DFT results

## D03 Fe3Ga
PBE results
formation enthalpy: -0.09 eV per atom

## Ti3CoSi4 (Pm)
MACE-MPA-0 (machine-learned potential) results
formation enthalpy: -0.58 eV per atom